{"compound": "Li4Mn2Sb3", "space_group": "Cmc21", "method": "r²SCAN", "density ρ [g/cm3]": 4.39, "energy above the convex hull of competing phases [meV atom⁻¹]": 77, "E_coh [eV atom⁻¹]": 2.74, "density of states at the Fermi energy [per eV per atom]": 0.23}
{"compound": "Mn2Ni2GeAs", "space_group": "#187", "method": "r²SCAN", "density ρ [g/cm3]": 7.83, "energy above the convex hull of competing phases [meV atom⁻¹]": 95, "E_coh [eV atom⁻¹]": 4.02, "density of states at the Fermi energy [per eV per atom]": 0.49}
{"compound": "NaBa2ReH6", "space_group": "Fm-3m", "method": "r²SCAN", "net magnetic moment μ [μB per atom]": 0.00}
{"compound": "CrVO3", "space_group": "R-3", "system": "transition: Néel", "method": "PBE force theorem, Monte Carlo", "AFM transition temperature T_N from force-theorem Jij [K]": 153, "lab value": "CrVO3 (phase not stated): Néel temperature = 163 K (approximate)"}
{"compound": "RhOCl", "space_group": "Pmmn", "method": "r²SCAN+rVV10", "density ρ [g/cm3]": 5.31, "energy above the convex hull of competing phases [meV atom⁻¹]": 86, "E_coh [eV atom⁻¹]": 4.18}
{"compound": "K2NiO3", "space_group": "#71", "method": "r²SCAN+rVV10", "largest atomic magnetic moment [μ_B]": 1.07, "Js [T]": 0.00, "magnitude of the spin polarization at the Fermi level [%]": 0.0, "min(E_non-FM) − EFM [meV per magnetic atom]": -2}
{"compound": "Pt2CdZn", "space_group": "#123", "method": "r²SCAN", "B0 [GPa]": 176}
{"compound": "Au3NbTe4", "space_group": "#111", "method": "r²SCAN+rVV10", "net magnetic moment μ [μB per atom]": 0.00}
{"compound": "TmMoO4Cl", "space_group": "#12", "method": "r²SCAN", "heat of formation [eV atom⁻¹]": -2.75}
{"compound": "chalcopyrite BeSiAs2", "method": "r²SCANh", "V/N [Å^3/atom]": 18.8}
{"compound": "NaAlSi3O8", "space_group": "P-4", "system": "compare: structure", "method": "BEEF-vdW against the same structure", "BEEF-vdW energy relative to the lower-energy structure reported in its trial [meV atom⁻¹]": 31}
{"compound": "Lu(OH)3·H2O", "space_group": "#1", "method": "r²SCAN+D4", "V/N [Å^3/atom]": 8.4}